(111) ZrFeCo4Al2 surface (P4/mmm) | r2SCAN | surface energy per unit area 2.4 J m-2